Within a collision-limit estimate on r²SCAN-D4//PBE0-D3(BJ), the gas-phase reaction VOBr3 → VOBr2 + Br (remark: not checked against measurements) is found to have an upper limit of log10 k∞ (k∞ in s⁻¹) at 200 °C of -15.1, an upper limit of log10 k∞ (k∞ in s⁻¹) at 300 °C of -9.4 and an upper limit of log10 k∞ (k∞ in s⁻¹) at 400 °C of -5.5. the gas-phase reaction GeH → Ge + H was studied in a collision-limit estimate on r²SCAN-D4//PBE0-D3(BJ) (remark: not checked against measurements), where its upper limit of log10 k∞ (k∞ in s⁻¹) at 200 °C equals -15.2, its upper limit of log10 k∞ (k∞ in s⁻¹) at 300 °C equals -9.9 and its upper limit of log10 k∞ (k∞ in s⁻¹) at 400 °C equals -6.2. Within a collision-limit estimate on PBE0-D3(BJ), the gas-phase reaction GeCl3(iPr-amd) → GeCl3 + iPr-amd (iPr-amd: N,N'-diisopropylacetamidinato) (remark: not checked against measurements) is found to have an upper limit of log10 k∞ (k∞ in s⁻¹) at 200 °C of -13.3, an upper limit of log10 k∞ (k∞ in s⁻¹) at 300 °C of -7.3 and an upper limit of log10 k∞ (k∞ in s⁻¹) at 400 °C of -3.1. Within a collision-limit estimate on PBE0-D3(BJ), the gas-phase reaction Sc(NHMe)3 → Sc(NHMe)2 + NHMe (remark: not checked against measurements) is found to have an upper limit of log10 k∞ (k∞ in s⁻¹) at 200 °C of -22.3, an upper limit of log10 k∞ (k∞ in s⁻¹) at 300 °C of -15.1 and an upper limit of log10 k∞ (k∞ in s⁻¹) at 400 °C of -10.1. the gas-phase reaction MnF → Mn + F was studied in a collision-limit estimate on PBE0-D3(BJ) (remark: not checked against measurements), where its upper limit of log10 k∞ (k∞ in s⁻¹) at 200 °C equals -36.2, its upper limit of log10 k∞ (k∞ in s⁻¹) at 300 °C equals -27.3 and its upper limit of log10 k∞ (k∞ in s⁻¹) at 400 °C equals -21.1. the gas-phase reaction Ti(NEt2)4 → Ti(NEt2)3 + NEt2 was studied in a collision-limit estimate on ωB97M(2)//PBE0-D3(BJ) (remark: not checked against measurements), where its upper limit of log10 k∞ (k∞ in s⁻¹) at 200 °C equals -16.0, its upper limit of log10 k∞ (k∞ in s⁻¹) at 300 °C equals -9.6 and its upper limit of log10 k∞ (k∞ in s⁻¹) at 400 °C equals -5.1. Within a collision-limit estimate on r²SCAN-D4//PBE0-D3(BJ), the gas-phase reaction Si(CF3)(OMe)3 → Si(OMe)3 + CF3 (remark: not checked against measurements) is found to have an upper limit of log10 k∞ (k∞ in s⁻¹) at 200 °C of -19.7, an upper limit of log10 k∞ (k∞ in s⁻¹) at 300 °C of -12.8 and an upper limit of log10 k∞ (k∞ in s⁻¹) at 400 °C of -8.0. the gas-phase reaction [In(NH2)]2 → 2 In(NH2) was studied in a collision-limit estimate on ωB97M-V//PBE0-D3(BJ) (remark: not checked against measurements), where its upper limit of log10 k∞ (k∞ in s⁻¹) at 200 °C equals 5.2, its upper limit of log10 k∞ (k∞ in s⁻¹) at 300 °C equals 7.4 and its upper limit of log10 k∞ (k∞ in s⁻¹) at 400 °C equals 9.0.